Computed values

We ran r2SCAN ΔSCF on an O atom (neighbours Zn at 1.92 Å (which has 4 O), Zn at 2.08 Å (4 O), In at 2.16 Å (5 O), In at 2.28 Å (5 O); 3.24 Å from the defect) at an O vacancy (charge +2; the missing O was bonded to 1 In, 1 Ga and 1 Zn; nearest metals In at 2.6 Å, Zn at 2.7 Å, Zn at 2.8 Å, Ga at 2.9 Å and In at 3.1 Å) in InGaZnO4 quenched into the amorphous state at 270 K ps⁻¹ (remark: not checked against measurements; a learned potential made the glass; includes a lasting rearrangement of the glass; without the cell's charged background, about 0.2 eV higher per unit of positive charge) and found that its core-level O 1s binding-energy shift (relative to its element's mean in the defect-free film) is 0.19 eV.
When a SrRuO3/t-BaTiO3 (P4mm)/SrRuO3 (001) junction with SrO-terminated electrodes at zero bias (short circuit) (17 cation planes thick, ending in TiO2, at -0.6% biaxial strain, cubic perovskite SrRuO3 strained to fit the film, abrupt single-domain model) is calculated with PBEsol on r2SCAN+rVV10 geometries (remark: the same calculation in r2SCAN+rVV10 missed its lab check; sensitive to spin; a band edge may be pinned at the Fermi level; includes any change in the interface's bonding), the change in the electron barrier on polarization switching (pointing away from the electrode minus toward it) is 0.80 eV.
When TaF2 adsorbed on N-terminated ε-TaN(10-11) is calculated with r2SCAN+rVV10//rev-vdW-DF2 (remark: the same calculation in rev-vdW-DF2 missed its lab check), the formation energy (against Ta(s), HF(g) and H2(g)) is -3.94 eV.
When the reaction CH3C(CH2)CHC(CH3)CH2O* → dmpd* + O* on Ru(0001) (dmpd: 2,4-dimethylpentadienyl) is calculated with optB88-vdW//rev-vdW-DF2 (remark: the same calculation in rev-vdW-DF2 missed its lab check), the activation barrier from the adsorbed reactant is 0.67 eV.
When a shorted capacitor of wurtzite AlN (0001) between Ru(0001) electrodes (10 cation planes thick, hcp Ru strained to fit the film, abrupt single-domain model, planes counted from the interface that the polarization points away from) is calculated with r2SCAN+rVV10 (remark: not checked against measurements), the mean cation Bader charge in cation plane 7 is 2.40 e, the mean cation Bader charge in cation plane 8 is 2.40 e, the mean cation Bader charge in cation plane 9 is 2.39 e and the mean cation Bader charge in cation plane 10 is 2.28 e.
We ran RPBE on rescaled r2SCAN geometries on Br trapped at a vacancy of Cu in CuAl2 (I4/mcm) (Br next to 6 Al and 2 Cu, one Al atom moved from its own site to a site of Cu, including the vacancy's formation, Br taken from HBr with release of H2, removed Cu referred to the pure element) (remark: not checked against measurements) and found that its solution energy (without zero-point energy) is 2.89 eV and its solution energy (with zero-point energy from r2SCAN) is 2.89 eV.
We ran HSE06 ΔSCF on r2SCAN+rVV10 geometries on a surface O atom (bonded to H and Si, and to Hf of the adsorbate; level with the adsorbate-free surface's top heavy atom) beside the adsorbed product of the step Hf-O-H* + Hf(NMe2)4 → Hf-O-Hf(NMe2)3* + HNMe2 (earlier: HfCl4 binds at O-H and loses Cl as HCl, then H2O replaces the grafted group's Cl with OH, releasing HCl (three times)) on α-cristobalite SiO2(101) slab with single (Q3) silanols at a coverage of 4.9 nm⁻² (coverage 0.61 per nm²) (remark: its lab check passed, but had no case like this; the product may have lower forms) and found that its core-level O 1s binding energy (from the vacuum level of the adsorbate-free surface, calibrated to one measured line) is 539.45 eV and its core-level O 1s binding-energy shift (relative to the substrate's own line) is 1.50 eV.
We ran PW6B95-D3(BJ)//ωB97X-D3(BJ) on the gas-phase reaction Mo(CO)5 + Si(OH)(CH3)(OSiH3)2 → MoH(OSi(CH3)(OSiH3)2)(CO)5 (second reactant: a molecular model of a silanol beside a methyl; surface modeled: a low-k organosilicate) (remark: not checked against measurements) and found that its activation enthalpy at 298 K (from separated reactants, singlet path) is 69.3 kJ/mol.
When a vacancy of O in hexagonal La2O3 (P-3m1) (charge -2, spin 1, on the O site with 4 La at a mean 2.39 Å, about C3v symmetry, nucleus: O with 4 La at 2.34 to 2.43 Å, 4.64 Å from the atom with the most spin, mean of 3 alike) is calculated with r2SCAN on HSE06 geometries, the quadrupole coupling eQVzz/h of ¹⁷O is -0.58 MHz and the net spin on the atom (in its Voronoi cell) is 0.031 electrons.
When breakdown of CCHCC already adsorbed on Al/Ir-terminated IrAl(110) into CHC* and C2* is calculated with harmonic transition-state theory on rev-vdW-DF2 (remark: this method missed its lab check on barriers), the log10 of the forward rate constant in s⁻¹ (200 °C) is 0.9, the log10 of the forward rate constant in s⁻¹ (300 °C) is 3.0, the log10 of the forward rate constant in s⁻¹ (400 °C) is 4.4 and the log10 of the backward rate constant in s⁻¹ (300 °C, per site at unit coverages) is 1.8.
We ran optB88-vdW//rev-vdW-DF2 on NH3 adsorbed on Mo(321) (1.11 nm² cell) and found that its mean adsorption energy per adsorbate (negative if bound) (0.9 per nm²) is -1.19 eV, its mean adsorption energy per adsorbate (negative if bound) (3.6 per nm²) is -1.01 eV, its mean adsorption energy per adsorbate (negative if bound) (5.4 per nm²) is -0.91 eV and its mean adsorption energy per adsorbate (negative if bound) (7.2 per nm²) is -0.78 eV.
When gaseous TaF5(py) (name: pentafluoro(pyridine)tantalum) is calculated with binary-encounter-Bethe (BEB) theory on Hartree-Fock orbitals with an ωB97M-V threshold (remark: not checked against measurements; Hartree-Fock's electronic state may differ from DFT's), the total electron-impact ionization cross section at 12 eV is 0.153 Å², the total electron-impact ionization cross section at 15 eV is 0.800 Å², the total electron-impact ionization cross section at 20 eV is 2.98 Å², the total electron-impact ionization cross section at 30 eV is 8.66 Å², the total electron-impact ionization cross section at 50 eV is 14.7 Å² and the total electron-impact ionization cross section at 70 eV is 17.1 Å².
When O2 as a molecular interstitial in an amorphous oxide with cation composition In:Ga = 1:1 (at a site beside a void where it rests at charge 0 as a triplet O2 molecule, with O bonded to no metal, and O bonded to In at 2.44 Å) is calculated with HSE06 (relaxed in HSE06) (remark: a learned potential made the glass; not checked against measurements, and a related check on crystals missed; one site in one model), the transition level below conduction band (0/-2) is 0.84 eV, the transition level below conduction band (0/-1) is 1.14 eV and the transition level below conduction band (-1/-2) is 0.55 eV.
We ran PBE0-D3(BJ)/SMD//B3LYP-D4 on aqueous-phase rupture of the Ga–O linkage in Ga(OH)2(H2O)-OGa(OH)2(H2O), a cluster mimicking Ga2O3, by a pair of HF molecules (3 further explicit waters, etchant at 1 mol/L, its parts already together, a path on which the metal first binds the new group) (remark: this method missed its lab check; the change with temperature is unreliable; the metal has fewer neighbors than in many solids, so may react far more easily than its film; the metal may hold too few waters; ωB97M-V's barriers on metals are below measured ones; forms with a further bridge, which can be much lower, were left out) and found that its log10 of the Eyring rate per bond in s⁻¹ (80 °C, 1 mol/L of preassociated etchant) is 6.4.
When Zr-substituted HfO2 with the tetragonal P42/nmc structure and an Zr cation fraction of 25% (stress-free, one quasi-random Hf24Zr8O64 cell) is calculated with DFT (LDA) (remark: the same calculation in r2SCAN+rVV10 missed its lab check; functionals disagree widely), the mean static permittivity (at fixed strain) is 50.6, the lowest principal static permittivity (at fixed strain) is 18.6, the middle principal static permittivity (at fixed strain) is 65.5 and the highest principal static permittivity (at fixed strain) is 67.6.
When gaseous InMe(hfac)⁻ (singlet, anion of: (hexafluoroacetylacetonato)(methyl)indium) is calculated with ωB97X-D3(BJ), the zero-point energy is 2.723 eV.
We ran DFT (r2SCAN) on substitutional P on Ti sites at the (131) twin boundary of C54-TiSi2 (one solute atom per 0.73 nm², with a the shortest axis and c the longest) (remark: not checked against measurements) and found that its Rice-Wang change in the work of separation per solute atom (negative if embrittling) (solute at its most stable site on either fracture surface) is -2.14 eV, its change in the work of separation per area (solute at its most stable site on either fracture surface) is -0.47 J/m² and its free-surface segregation energy from a substitutional site in bulk TiSi2 (negative if bound) (solute at its most stable site on either fracture surface) is -3.29 eV.
When gaseous SiF3(OPh) (name: trifluoro(phenoxy)silane) is calculated with ωB97X-D3(BJ), the zero-point energy is 2.892 eV.
We ran BEEF-vdW on rev-vdW-DF2 geometries on an ordered monolayer of the thiol C6HF5S (R-SH → RS* + ½ H2, R = pentafluorophenyl) on bare Au(111) (3.43 molecules per nm², 2 per cell) (remark: not checked against measurements; without the herringbone reconstruction) and found that its work function of the uncoated surface is 5.37 eV.
When an isolated pair of neutral Mn and Zn atoms (lowest electronic state found, spin-unrestricted) is calculated with scalar-relativistic PBE0 (remark: unlike r2SCAN's), the net number of unpaired spins (0.6 Å apart) is 1 and the net number of unpaired spins (1.5 Å apart) is 5.
When the reaction 2 Sb (top layer) → Sb2(g) + a dimer vacancy (desorption of a group V dimer) at the two atoms of one dimer (bare Sb and bare Sb) on clean Ge(001)-2×1 terminated by a monolayer of Sb (2.56 nm² cell) is calculated with rev-vdW-DF2//r2SCAN+rVV10 (remark: not checked against measurements; for the first to leave a perfect terrace), the reaction energy (to the separated products) is 4.23 eV.
We ran HISS on rhodium incorporated on the hafnium sublattice in monoclinic HfO2 (net spin 0 μB at charge -1 and 1 μB at charge -2) and found that its mass-weighted displacement ΔQ between the charge states (-1/-2) is 2.63 amu^½ Å and its largest displacement of an atom between the charge states (-1/-2) is 0.32 Å.
We ran ωB97X-D3(BJ) on the product adduct of the vapor-phase abstraction step RuCl4 + SiH3 → RuCl3 + SiH3Cl (doublet) and found that its Ru-Si distance (additional bond between the two reactants) is 2.21 Å, its Ru-Si Mayer bond order (additional bond between the two reactants) is 0.90, its Ru-H distance (shorter additional bond between the two reactants) is 1.59 Å, its Ru-H Mayer bond order (shorter additional bond between the two reactants) is 0.61, its Ru-H distance (longer additional bond between the two reactants) is 1.82 Å and its Ru-H Mayer bond order (longer additional bond between the two reactants) is 0.35.
We ran LAK on BiPtSe (P2_13, cubic) (r2SCAN structure) and found that its mean Fermi velocity is 4.91 ×10⁵ m/s.